Simulation summary

When Hf2N3Ta in Immm is calculated with DFT (PBEsol), the calculated energy band gap is 0.00 eV.